We ran DFT-r2SCAN on wurtzite GaN with Mg on 12.5% of the cation sites and Zr on 12.5% of the cation sites (stress-free, one quasi-random Ga36Mg6Zr6N48 cell, uniform polarization reversal through the layered hexagonal structure) (remark: not checked against measurements) and found that its switching barrier Eb is 283.5 meV per formula unit, its energy of the switched state relative to the initial state, with the dopant sites unchanged is -2.0 meV per formula unit and its ferroelectric polarization Ps along c, half of the total reversal 2P_s is 121.7 μC/cm².
When Y on C's site in C (Fd-3m) (charge -1, no free-carrier scattering, 1e20 defects/cm³) is calculated with PBEsol (partly with r²SCAN force constants) + T-matrix and Boltzmann transport (remark: the same calculation in r2SCAN missed its lab check on dopants that give free carriers; from a small supercell, whose images affect the defect strongly), the average phonon-defect scattering rate at 4 THz due to the mass difference only is 2.9 ns⁻¹, the average phonon-defect scattering rate at 6 THz due to the mass difference only is 32 ns⁻¹, the average phonon-defect scattering rate at 8 THz due to the mass difference only is 480 ns⁻¹, the average phonon-defect scattering rate at 12 THz due to the mass difference only is 140 ns⁻¹, the average phonon-defect scattering rate at 16 THz due to the mass difference only is 65 ns⁻¹ and the average phonon-defect scattering rate at 24 THz due to the mass difference only is 79 ns⁻¹.
We ran DFT-PBEsol on a lone Ru ad-atom on W(211) and found that its d_min(adatom–W) at the lowest-energy adsorption site is 2.40 Å, its height h at the preferred adsorption site, above the top atom of the clean surface is 1.09 Å, its Bader charge at the lowest-energy site is -0.61 e and its magnitude of the adatom's Hirshfeld magnetic moment (spin only) at the lowest-energy site is 0.00 μ_B.
We ran ωB97X-D3(BJ) on vapor-phase SiH2 insertion into a bond of MoOF4 producing MoO(SiH2F)F3 and found that its q_Hirshfeld(Mo) in the product is 0.92 e and its q_Hirshfeld(Si) in the product is 0.31 e.
We ran PBE0-D3(BJ)//ωB97X-D3(BJ) on the gas-phase dissociative ionization e⁻ + Sn(OtBu) → Sn⁺ + OtBu + 2 e⁻ (remark: not checked against measurements) and found that its thermodynamic threshold (T = 0 K) is 10.28 eV.
When SrRu2P2 (I4/mmm, tetragonal) (r2SCAN structure) is calculated with DFT-r2SCAN, the areal ballistic conductance for transport normal to the (001) plane is 0.300 ×10¹⁵ S/m², the areal ballistic conductance for transport normal to the (100) plane is 0.381 ×10¹⁵ S/m², the areal ballistic conductance for transport normal to the (110) plane is 0.374 ×10¹⁵ S/m², the areal ballistic conductance for transport normal to the (101) plane is 0.383 ×10¹⁵ S/m² and the areal ballistic conductance for transport normal to the (111) plane is 0.372 ×10¹⁵ S/m².
We ran PBEsol ΔSCF on r²SCAN geometries on the carbon-nitrogen pair (C_{i}–N_{i}) in 4H-SiC (4H polytype, charge +1, on the Si site with 4 C at 1.89 to 1.90 Å and the C site with 4 Si at 1.88 to 1.90 Å, atom: C with 2 C at 1.34 to 1.42 Å and 1 Si at 1.71 Å, part of the defect) (remark: such values missed their lab check) and found that its C 1s core-level shift with respect to the site-averaged pristine bulk value is 0.72 eV.
We ran HSE06 on r²SCAN+rVV10 geometries on Mg-doped antipolar orthorhombic Pbca HfO2 with 6.25% Mg on the cation sites and 3.12% charge-compensating O vacancies on the O sites (stress-free, one quasi-random Hf30Mg2O62 cell) (remark: not checked against measurements) and found that its relative energy with respect to the ferroelectric Pca2_1 phase is -4.7 meV per formula unit.
When the gas-phase dissociative electron attachment e⁻ + TeH(SMe) → TeH + SMe⁻ is calculated with PBE0-D3(BJ)//ωB97X-D3(BJ) (remark: not checked against measurements), the thermodynamic threshold (T = 0 K) is 0.39 eV.
When As on Si's site next to a vacancy of Si in alpha-quartz SiO2 (P3221) (charge -3) is calculated with DFT-r2SCAN, the net atomic charge from Bader analysis for one O atom 1.1 Å from the center of the defect is -1.61 e, the net atomic charge from Bader analysis for one Si atom 1.7 Å from the center of the defect is 3.23 e, the net atomic charge from Bader analysis for one Si atom 1.8 Å from the center of the defect is 3.21 e, the net atomic charge from Bader analysis for one O atom 1.9 Å from the center of the defect is -1.60 e, the net atomic charge from Bader analysis for one O atom 2.4 Å from the center of the defect is -1.60 e and the net atomic charge from Bader analysis for one O atom 2.8 Å from the center of the defect is -1.01 e.
When monoclinic (P21/c) HfO2 with Ce on 6.25% of the cation sites (clamped to the polar phase's (001) plane at -3% biaxial strain, in its own lowest orientation, one quasi-random Hf30Ce2O64 cell) is calculated with r²SCAN+rVV10, the effective coordination number of Ce is 6.5, the mean bond length at Ce sites is 2.216 Å, the effective coordination number of Hf is 6.6, the mean bond length at Hf sites is 2.101 Å, the effective coordination number of O is 3.4 and the mean bond length at O sites is 2.106 Å.
We ran RPBE on r²SCAN+rVV10 geometries on single Ag atom on freestanding pristine monolayer SnS2 in the 1T phase (remark: not checked against measurements) and found that its activation energy for penetration of the sheet from the site where it lands is 2.65 eV.
When one Ti atom on free-standing monolayer 1H-TaS2 with one S vacancy in the upper face is calculated with rev-vdW-DF2 (remark: the same calculation in r2SCAN+rVV10 missed its lab check), the adsorption energy at the most stable site, relative to the isolated atom (positive = bound) is 5.77 eV, the penetration transition-state energy vs. free atom is -3.38 eV, the lowest-energy-site energy with respect to bulk titanium is -0.38 eV, the transition-state energy for passing through the sheet, relative to bulk Ti is 2.01 eV, the relative energy of the deepest site (zero: adatom on pristine sheet) is 0.82 eV and the energy change from an adatom on the pristine sheet to the transition state for crossing the sheet is 3.21 eV.
When an O atom (neighbours Ga at 1.84 Å (which has 4 O), Ga at 1.86 Å (3 O), In at 2.30 Å (6 O); 2.48 Å from the defect) at an O vacancy (charge +1; the missing O was bonded to 2 Ga and 3 Zn; nearest metals Ga at 1.6 Å, Zn at 2.3 Å, Zn at 2.4 Å, Ga at 2.4 Å and Zn at 2.4 Å) in InGaZnO4 in a low-density amorphous state at 5.53 g/cm³ is calculated with LAK on r²SCAN geometries (remark: a learned potential made the glass; this form is never the stable one in HSE06), the atomic s spin population ρs in the PAW sphere is 0.007 electrons and the p-orbital spin population in the atom's PAW sphere is 0.062 electrons.
When the surface reaction H2O(ads) + O(ads) → 2 OH(ads) on Ni(111) is calculated with optB88-vdW//rev-vdW-DF2 (remark: not checked against measurements), the reaction energy at infinite separation of the adsorbed species is -0.26 eV.
When RP Ba2ZrO4 (stress-free, space group P42/ncm, the ideal Ruddlesden-Popper cell's axes a ≤ b) is calculated with DFT-PBEsol (remark: functionals give different space groups), the length of lattice vector a is 4.175 Å, the b-axis lattice constant is 4.175 Å, the lattice constant c is 13.321 Å and the unit-cell volume per formula unit (V/Z) is 116.10 Å³.